Computed values

Task: estimate the PET-OMat-S (machine-learned potential) result for a nanosheet of TiSSe (on the lattice of HfSSe) (remark: without LO-TO splitting).
Answer: top optical phonon 300 cm-1

Task: estimate the DFT (LDA) result for NdIr3B2 (P6/mmm).
Answer: net moment 0.6 μB/atom